AMSET without the carriers' screening of phonons (r2SCAN's bands fitted to HSE06's, with spin-orbit coupling) gives Zn2Sn2As3P in C2 a S (AMSET, p = 10¹⁹ cm⁻³, T = 900 K) of 430 μV/K and an inverse hole lifetime due to polar phonons in the impurity-free crystal at 900 K of 42.4 per ps.
AMSET without the carriers' screening of phonons (r2SCAN's bands fitted to HSE06's, with spin-orbit coupling) predicts that Si19C4 in P-43n, cubic (temperature: 900, bands: hse06, carriers: holes, doping: 19) has a S (AMSET, p = 10¹⁹ cm⁻³, T = 900 K) of 444 μV/K, a maximum p-type power factor at 900 K from AMSET of 33.2 μW/(cm K²), a maximum p-type power factor along the best axis at 900 K from AMSET of 33.2 μW/(cm K²), a best-to-worst-axis S²σ ratio at 900 K from AMSET, at the hole concentration that maximises the best-axis S²σ of 1.0 and a ZT_max (p-type, T = 900 K, κ_ph assumed) of 2.05.
AMSET without the carriers' screening of phonons (r2SCAN's bands fitted to HSE06's, with spin-orbit coupling) predicts that Mg2Sb2Te5 in P-3m1, trigonal (temperature: 900, bands: hse06, carriers: holes, doping: 19) has a S (AMSET, p = 10¹⁹ cm⁻³, T = 900 K) of 433 μV/K, a maximum p-type power factor at 900 K from AMSET of 11.8 μW/(cm K²), a maximum p-type power factor along the best axis at 900 K from AMSET of 16.8 μW/(cm K²), a best-to-worst-axis S²σ ratio at 900 K from AMSET, at the hole concentration that maximises the best-axis S²σ of 9.1 and a ZT_max (p-type, T = 900 K, κ_ph assumed) of 0.59.